Calculated properties

bare Si0.5Ge0.5(100), with buckled dimers (p(2×2)), I atom (bonded to Si, and to Si of the surface) of intact adsorbed SiH2I2, coverage 0.82 per nm² / r2SCAN on r2SCAN+rVV10 geometries (remark: one random arrangement of the alloy; at best metastable, as a reacted form is lower) / Bader effective charge of iodine in the ground state: -0.45 e / Q_Bader of I (final state, incl. core-hole charge): 0.05 e / number of electrons gained by the adsorbate on core-hole formation from Bader analysis, which overestimates the charge transfer: 0.33
amorphous InGaZnO4, Ga atom (bonded to 4 O; 3.99 Å from the defect) at interstitial H (charge -1; as H on metal; nearest metals In at 1.8 Å, In at 2.2 Å, Zn at 2.4 Å, Ga at 3.1 Å and Ga at 3.3 Å) / r2SCAN (remark: not checked against measurements; a learned potential made the glass; usually not the lowest form at this charge; includes a lasting rearrangement of the glass; without the cell's charged background, about 0.2 eV higher per unit of positive charge; with the core hole its sign may differ) / initial-state gallium 1s core-electron binding energy minus its mean value in the film without defects: -0.11 eV / initial-state gallium 1s core-electron binding energy minus that of the same atom without the defect: 0.00 eV